According to r²SCAN+rVV10//rev-vdW-DF2, CH3CH2O adsorbed on Ru(0001) precovered with 2.5 acac per nm² (1.59 nm² cell, acac: acetylacetonate) (remark: the same calculation in rev-vdW-DF2 missed its lab check on clean surfaces; an adsorbed state may be short-lived; the clean surface's cell may differ in width) has a change in adsorption energy from the clean surface (positive if weaker) of 0.49 eV.
At the r2SCAN level, a Ga atom (bonded to 5 O; 3.22 Å from the defect) at an O vacancy (charge 0; the missing O was bonded to 1 Ga and 3 Zn; nearest metals Zn at 1.2 Å, Ga at 1.4 Å, Zn at 3.0 Å, Zn at 3.2 Å and Ga at 3.2 Å) in amorphous In-Ga-Zn-O (In:Ga:Zn = 1:3:2) (remark: such values missed their lab check; a learned potential made the glass; includes a lasting rearrangement of the glass) shows a quadrupole coupling C_Q of ⁷¹Ga of -15.9 MHz and a field-gradient asymmetry η of 0.61.
At the rev-vdW-DF2 level, an ordered monolayer of the amine C8H19N (R-NH2 → RNH2*, R = octyl) on clean Rh(111) single-crystal surface (4.02 molecules/nm², 1 per cell) (remark: not checked against measurements) shows a reaction energy per molecule (from the uncoated surface and the gas, negative if favourable) of -1.71 eV, a reaction energy per area (from the uncoated surface and the gas, negative if favourable) of -6.9 eV/nm² and a work function of the uncoated surface of 5.46 eV.
At the PBEsol (partly with r²SCAN force constants) + T-matrix level, P on N's site in β-Si3N4 [P63/m] (6h N site, charge -2, P relaxed off the site) (remark: not checked against measurements; the defect's scattering is probably a little low; a charged defect's resonance can depend on the cell's size; this method makes the pure crystal's conductivity far too high) shows a lowest resonant phonon-scattering frequency (sharp or broad, from the scattering phase shifts) of 4.4 THz.
At the r2SCAN level, an O atom (neighbours Zn at 1.97 Å (which has 4 O), Zn at 2.04 Å (4 O), Zn at 2.04 Å (4 O), In at 2.26 Å (5 O); 2.97 Å from the defect) at an O vacancy with one H 2.4 Å away (charge 0; as H on metal; the missing O was bonded to 2 In and 1 Zn; the metals nearest to the vacant site are In at 1.8 Å, Zn at 1.8 Å, In at 2.4 Å, In at 3.1 Å and Zn at 3.7 Å) in a-InZnO (In:Zn = 1:2) (remark: a learned potential made the glass; this form is never the stable one in HSE06) shows a net s spin on the atom (in its PAW sphere) of 0.005 electrons and a net p spin on the atom (in its PAW sphere) of 0.075 electrons.
According to r2SCAN, a Ga atom (bonded to 4 O; 3.76 Å from the defect) at an O vacancy holding one H (charge -1; as H on metal; the missing O was bonded to 3 Ga; nearest metals Ga at 1.5 Å, Ga at 2.1 Å, Ga at 2.4 Å, Ga at 3.7 Å and Ga at 3.8 Å) in amorphous In-Ga-Zn oxide (In:Ga:Zn = 1:4:1) (remark: such values missed their lab check; a learned potential made the glass; metals trap two of the electrons, and in HSE06 such forms are almost never as stable as charge +1) has a quadrupole coupling C_Q of ⁷¹Ga of -19.3 MHz and a field-gradient asymmetry η of 0.46.
At the DD-PBE0 on HSE06 geometries level, magnesium at the gallium position paired with iron at the gallium position (Mg(Ga)–Fe(Ga)) in GaN (charge 0, spin 2, about Cs symmetry, nucleus: Ga with 4 N at 1.93 to 1.96 Å, 3.2 Å from the atom with the most spin, mean of 2 alike) (remark: the isotropic part lacks core polarization) shows an isotropic ⁶⁹Ga hyperfine coupling a of 17.5 MHz and an axial ⁶⁹Ga hyperfine coupling b (A∥ = a + 2b) of 2.21 MHz.
According to HSE06 on r²SCAN+rVV10 geometries, Sc+P co-substituted HfO2 with the tetragonal P42/nmc structure (cation-site fractions: 3.12% Sc, 3.12% P) (fully relaxed Hf30ScPO64 supercell, one special quasi-random structure) (remark: the same calculation in r2SCAN+rVV10 missed its lab check) has an energy relative to the polar Pca21 phase of -4.3 meV per formula unit.
At the r2SCAN level, the polar Pca2₁ phase of ZrO2 with 3.12 cat.% Ba and 6.25 cat.% Nb (stress-free, one SQS (Zr29Nb2BaO64), homogeneous switching, polar layers become spacers and spacers become polar) (remark: the same calculation in r2SCAN+rVV10 missed its lab check; real films switch at far lower fields) shows an intrinsic coercive field from the path's steepest slope (forward) of 7.9 MV/cm and an intrinsic coercive field from the path's steepest slope (backward) of 7.3 MV/cm.
At the rev-vdW-DF2 + harmonic transition-state theory level, O diffusion into the Si-terminated ZrSi2(021) surface (c shortest, b longest, most weakly held atom of an adsorbed O layer, 9.8 atoms per nm² (6 per cell), remainder left on the surface, surface minimum to subsurface minimum (≤ 2.58 Å), both lowest-energy sites) (remark: not checked against measurements; magnetic, but relaxed without spin) shows a log10 of the rate constant in s⁻¹ (200 °C) of 5.1, a log10 of the rate constant in s⁻¹ (300 °C) of 6.5 and a log10 of the rate constant in s⁻¹ (400 °C) of 7.5.
At the HSE06 on r²SCAN geometries level, Br-doped wurtzite CdSe (P6₃mc) with 6.25% of the Se sites replaced by Br (1.1×10²¹ cm⁻³) (periodic impurity array (q = 0), undoped r2SCAN+rVV10 latt. params., w/o SOC) (remark: this method missed its lab check) shows a Fermi level above the valence band edge of 2.966 eV, a rise of the absorption edge of 1.472 eV, an optical effective mass of the electrons of 0.439 m_e and a unscreened plasma energy of 1.86 eV.
At the r2SCAN level, an O vacancy filled by one H in amorphous In-Hf-Zn oxide, In:Hf:Zn atomic ratio 3:1:2 (remark: a learned potential made the glass; not checked against measurements) shows a standard deviation over sites of the reaction energy per H of filling the vacancy from H2 gas (charge 0 when empty and +1 when filled, Fermi level at the conduction band minimum) of 0.52 eV and a standard deviation over sites of the reaction energy per H of filling the vacancy from H2 gas (charge +2 when empty and +1 when filled, Fermi level at the conduction band minimum) of 0.41 eV.
At the HISS level, C on Si's site next to Cl on C's site in 4H-SiC [P63mc] (on the hexagonal site of C and the quasi-cubic site of Si, net spin 1 μB at charge 0 and 0 μB at charge -1) (remark: the same atoms are lower as another defect; depends on the cell's size; this method missed its lab check) shows a transition level above valence band (0/-1) of 3.32 eV and a transition level below conduction band (0/-1) of 0.36 eV.
According to HSE06 + transition-state theory with a kT/h prefactor, an O vacancy near the SiO2/GaN interface, polar faces of GaN (6.1 Å into the amorphous SiO2 from interface 1, the Ga face, (0001), of GaN against SiO2, total charge 0, reaction: Si-Si + HF → Si-F + H-Si) (remark: one path at one site in one model; may include a change elsewhere in the stack; not checked against measurements) has a log10 of the zero-point-corrected forward rate per second (at 125 °C) of 0.6, a log10 of the zero-point-corrected forward rate per second (at 400 °C) of 5.9, a log10 of the zero-point-corrected reverse rate per second (at 125 °C) of -37.1 and a log10 of the zero-point-corrected reverse rate per second (at 400 °C) of -16.4.
At the r2SCAN level, W substituting for Al at the Σ5 (210)[001] symmetric tilt grain boundary in NiAl with the CsCl structure (one impurity atom per 0.73 nm²) (remark: not checked against measurements; the host has moments that may be an artifact) shows a Rice-Wang change in the work of separation per solute atom (negative if embrittling) (solute at its most stable site on either fracture surface) of 0.51 eV, a change in the work of separation per area (solute at its most stable site on either fracture surface) of 0.11 J/m² and a free-surface segregation energy from a substitutional site in bulk NiAl (negative if bound) (solute at its most stable site on either fracture surface) of -0.42 eV.
According to HSE06 on r²SCAN+rVV10 geometries, the polar Pca2₁ phase of HfO2 with 6.25 cat.% Sc and 3.12 cat.% Mo (σ = 0, Hf29Sc2MoO64 SQS (one configuration), lowest path found for P reversal of 32 f.u., no constraint on the path) has a calculated band gap (at the transition state) of 3.09 eV.
At the r2SCAN level, a Ga atom (bonded to 4 O; 2.49 Å from the defect) at interstitial H (charge -1; as a hydroxyl; nearest metals Ga at 2.4 Å, Ga at 2.5 Å, In at 2.6 Å, Ga at 2.8 Å and In at 3.2 Å) in amorphous In-Ga-Zn-O (In:Ga:Zn = 2:3:1) (remark: not checked against measurements; a learned potential made the glass; the structure isn't a minimum in HSE06; metals trap two of the electrons, and in HSE06 such forms are almost never as stable as charge +1; without the cell's charged background, about 0.2 eV higher per unit of positive charge; with the core hole its sign may differ) shows an initial-state Ga 1s binding-energy shift (relative to its element's mean in the defect-free film) of -0.36 eV and an initial-state Ga 1s binding-energy shift (relative to the same atom without the defect) of -0.21 eV.
At the r2SCAN level, a Ga atom (bonded to 5 O; to 4 O without the defect; 3.30 Å from the defect) at interstitial H (charge +1; as a hydroxyl; nearest metals Zn at 2.3 Å, Zn at 2.4 Å, Zn at 2.5 Å, Zn at 2.6 Å and In at 2.8 Å) in amorphous In-Ga-Zn-O (In:Ga:Zn = 1:3:6) (remark: such values missed their lab check; a learned potential made the glass; includes a lasting rearrangement of the glass) shows a quadrupole coupling C_Q of ⁷¹Ga of -14.9 MHz and a field-gradient asymmetry η of 0.57.
According to r2SCAN, interstitial W in α-Al2O3 [R-3c] (net spin 1 μB at charge +1 and 0 μB at charge 0) (remark: this method missed its lab check) has a transition level above valence band (+1/0) of 5.45 eV and a transition level below conduction band (+1/0) of 1.70 eV.
According to RPBE on r²SCAN geometries, tantalum at the niobium position (Ta(Nb)) in Al3Nb [I4/mmm, no. 139] (element-rich limits at μ_i = μ_i(pure element) or where a vacancy formation energy reaches zero, other compounds neglected) (remark: not checked against measurements) has a solution energy (Nb-rich, Ta from bulk Ta) of 0.42 eV and a solution energy (Al-rich, Ta from bulk Ta) of -1.25 eV.
At the ωB97M-V/C-PCM//B3LYP-D4 level, aqueous germanium–germanium bond oxidation in the Ge(OH)2F–GeH3 cluster model of Ge with HO2⁻ as the oxidant (reactants plus 3 explicit H2O, etchant conc. 1 M, multistep oxidative route) (remark: this method missed its lab check; probably too high, as this functional overestimates saddles with a long O-O bond; ωB97M-V's barriers for Ge and SiGe are far above those from measured etch rates) shows a Gibbs energy barrier at 25 °C (largest rise from the reactants or any minimum reached first) of 83.1 kJ/mol and a log10 of the Eyring rate per bond in s⁻¹ (25 °C, 1 mol/L of etchant) of -1.8.
According to rev-vdW-DF2, CH3C(C)NC adsorbed on Al/Co-terminated CoAl(110) precovered with 3.3 AlCl per nm² (0.91 nm² cell) has a shortest bond from adsorbate C to surface Co of 1.86 Å, a shortest bond from adsorbate C to surface Al of 2.25 Å, a longest C-N bond length within the adsorbate of 1.38 Å, a longest C-C bond length within the adsorbate of 1.49 Å and a C-H bond length within the adsorbate of 1.10 Å.
At the HSE06 on r²SCAN geometries level, Ge:Pb (Fd-3m, [Pb] = 3.4×10²⁰ cm⁻³, 0.781% of Ge sites) (regularly spaced neutral dopants, constrained to the pristine r2SCAN cell, no SO coupling, CBM assigned to the L point) (remark: not checked against measurements) shows an energy of the conduction valley at Γ relative to the band edge (undoped host) of -0.041 eV, a change on doping in the energy of the conduction valley at Γ relative to the band edge of 0.004 eV, an energy of the conduction valley at 0.81 of the way from Γ to X relative to the band edge (undoped host) of 0.322 eV and a change on doping in the energy of the conduction valley at 0.81 of the way from Γ to X relative to the band edge of -0.003 eV.
According to r2SCAN, chlorine at the oxygen position (Cl(O)) in baddeleyite (O2Zr) (O site in a shell of 3 Zr, mean radius 2.09 Å, charge states 0 and -1 with net moments of 1 μB and 0 μB respectively) (remark: one charge would lose its carrier to a band; such values missed their lab check) has a relaxation energy (charge 0, from the geometry of charge -1) of 0.36 eV, a Huang Rhys factor (charge 0, from the geometry of charge -1) of 6.1, an effective phonon energy (charge 0, along the 0/-1 configuration coordinate) of 30 meV, a relaxation energy (charge -1, from the geometry of charge 0) of 0.30 eV, a Huang Rhys factor (charge -1, from the geometry of charge 0) of 4.4 and an effective phonon energy (charge -1, along the 0/-1 configuration coordinate) of 22 meV.